First-principles data

Calculations on a sheet of GeSb2Te4 with DFT (PBEsol) yield a mean distance to the nearest neighbour of 2.951 Å, a height between the outermost atoms of 10.94 Å, a lattice constant a of 4.193 Å and a mean distance from the Sb site to its 6 nearest neighbours of 3.060 Å. With PET-MAD-S 1.6 (machine-learned potential), we obtain for LiPdIn2 in Fm-3m a volume of 18 Å³/atom. With PET-OMAD-S (machine-learned potential), we obtain for Ga5SbAs6 in #25 (remark: without LO-TO splitting) a top optical phonon of 265 cm-1. With DFT (PBEsol), we obtain for MoVN2 in #187 (+2% equibiaxial strain in (0001)) a lattice constant a of 2.835 Å, a lattice constant c of 10.79 Å, a density of 7.736 g/cm³, a mean distance to the nearest neighbour of 2.104 Å, a shortest distance from N to its first shell of neighbours of 2.066 Å and a longest distance from N to its first shell of neighbours of 2.175 Å. With r2SCAN meta-GGA, we obtain for lithium tantalate in #167 (biaxially strained by +4.5% in the (0001) plane, cell otherwise fixed) (remark: doubtful: two programs disagree under PBEsol) an energy relative to the unstrained cell of 43.73 meV/atom. With r2SCAN meta-GGA, we obtain for Zn3S2Se in I-4m2 (-1% biaxial strain in the (001) plane) a strain normal to the (001) plane of 1.143 %. Calculations on β-cristobalite silica in #227 (under 1.5 GPa pressure) with revPBE (remark: doubtful) yield a hole mass (harmonic mean over directions) of 1.300 m_e. Calculations on ZnLaSbS in #129 with r2SCAN+rVV10 yield a density of states within about 0.2 eV of the Fermi level of 0.103 states/eV per atom. With DFT (PBE), we obtain for Mn3Ni9Ga4 in P4/mmm a net moment of 0.9 μB/atom. With DFT (PBE), we obtain for Zn2Hg2SnS5 in #44 a calculated smallest direct gap of 1.239 eV. With DFT-LDA, we obtain for AlGa2B3N6 in #156 an energy of formation of -0.5 eV/atom. Calculations on Zn4Cd4Te7Se in #156 with Stillinger-Weber (force field) yield a shear modulus (Hill average) of 22.11 GPa, a Young's modulus (Hill average) of 57.91 GPa, an elastic constant C11 of 83.93 GPa, an elastic constant C12 of 36.97 GPa, an elastic constant C13 of 32.94 GPa and an elastic constant C33 of 83.17 GPa. With DFT (PBE), we obtain for a free-standing 2D crystal of Sb2Te2S a calculated smallest direct gap of 0.993 eV. Calculations on Zn3PbMgS5 in #160 with PW91 yield a calculated band gap of 1.1 eV. Calculations on Al2LuLaO6 in #121 (under 6 GPa pressure) with DFT (PBE) (remark: without LO-TO splitting) yield a top optical phonon of 766 cm-1. Calculations on CuBa2Cl4I2 in #139 with MACE-MPA-0 (machine-learned potential) yield a volume of 36 Å³/atom. Calculations on CsPbSnI5 in Fmmm with DFT (PBE) yield a calculated band gap of 1.8 eV. Calculations on Zn4CdSnO6 in #8 with DFT (PBE) yield a volume of 14 Å³/atom. Calculations on TaGaK4Cl12 in #166 with PET-MAD-S 1.6 (machine-learned potential) yield a volume of 28 Å³/atom. Calculations on Ni3Pd4 in #166 (without spin polarization) with r2SCAN meta-GGA yield a calculated band gap of 0.0 eV. With PBE+D3(BJ), we obtain for CdHgCl4 in C2/m a calculated smallest direct gap of 2.560 eV. Calculations on a sheet of BiVTe3 with DFT-LDA yield a density of states within about 0.2 eV of the Fermi level of 0.598 states/eV per atom, a spin polarisation near the Fermi level of 99.98 % and a largest spin moment on one atom of 1.975 μB. Calculations on NbY3O7 in #65 with r2SCAN meta-GGA yield a hole mass (harmonic mean over directions) of 1.534 m_e. Measurements on LuVO4 (I41/amd) find a = 7.026, c = 6.231 Å (zircon) and a density of 6.266 g/cm³ (zircon-type, single crystal, 296 K, X-ray density, single-crystal X-ray diffraction). With DFT (PBE), we obtain for zircon-type lutetium orthovanadate a lattice constant a of 7.093 Å, a lattice constant c of 6.256 Å, a density of 6.119 g/cm³, a mean distance to the nearest neighbour of 1.810 Å, a shortest distance from O to its first shell of neighbours of 1.718 Å and a longest distance from O to its first shell of neighbours of 1.718 Å. Calculations on HfGeZrTiO8 in #82 (+2.4% equibiaxial strain in (001)) with DFT (PBEsol) yield a volume of 11 Å³/atom. Calculations on MoZr2N3 in #164 with PET-OMat-S (machine-learned potential) yield a shear modulus (Hill average) of 87.34 GPa, a Young's modulus (Hill average) of 234.8 GPa, an elastic constant C11 of 337.1 GPa, an elastic constant C12 of 200.5 GPa, an elastic constant C13 of 198.3 GPa and an elastic constant C33 of 390.8 GPa. Calculations on Hf2Ag2O5 in #123 with MACE-MPA-0 (machine-learned potential) (remark: without LO-TO splitting) yield a top optical phonon of 755 cm-1. With HSE06@PBE, we obtain for Ga2MgS2Se2 in #5 (+1.5% equibiaxial strain in (001)) a calculated smallest direct gap of 3.189 eV. Calculations on InNiAu in #194 with DFT (PBEsol) yield a density of states within about 0.2 eV of the Fermi level of 0.442 states/eV per atom. Calculations on CoPt2Ni in Cm (-1% uniaxial strain along [100]) with DFT (PBEsol) yield a longest distance from Co to its first shell of neighbours of 2.723 Å and a mean transverse strain of 0.329 %. With DFT (PBEsol), we obtain for Co2PdNi2 in R-3m (at 5 GPa) a lattice constant a of 2.523 Å, a lattice constant c of 30.45 Å, a density of 10.14 g/cm³, a mean distance to the nearest neighbour of 2.432 Å, a shortest distance from Ni to its first shell of neighbours of 2.409 Å and a longest distance from Ni to its first shell of neighbours of 2.523 Å. Calculations on TaW3S4Se4 in #156 (-0.8% equibiaxial strain in (0001)) with DFT-LDA yield a calculated band gap of 0.0 eV.